Calculated properties

In2AlGaSb4 (P3m1) / PBEsol / calculated Eg: 0.00 eV
TiMo2NbSi4 (Pmm2) / r2SCAN / ΔEf: -0.30 eV per atom